Calculated properties

Q: What does HSE06 hybrid DFT give for the Sc-N pair (Sc$_\text{Al}$–N$_\text{i}$) in AlN (charge +2, spin 1/2, about Cs symmetry, nucleus: Al with 4 N at 1.85 to 1.95 Å, 4.49 Å from the atom with the most spin, mean of 2 alike) (remark: the isotropic part lacks core polarization)?
A: The a$_{iso}$(²⁷Al) is 2.42 MHz and the b(²⁷Al) = (A$_{∥}$ − A$_{iso}$)/2 is 0.51 MHz.

Q: What does r²SCAN on HSE06 geometries give for the F-Hf pair (F$_\text{O}$–Hf$_\text{Al}$) in θ-Al$_{2}$O$_{3}$ (charge -1, spin 1/2, on the O site with 3 Al at a mean 1.83 Å and the Al site with 6 O at a mean 1.93 Å, about C1 symmetry, nucleus: Al with 5 O at 1.85 to 2.03 Å, 2.86 Å from the atom with the most spin) (remark: the isotropic part lacks core polarization)?
A: The a$_{iso}$(²⁷Al) is 276 MHz and the b(²⁷Al) = (A$_{∥}$ − A$_{iso}$)/2 is 15.2 MHz.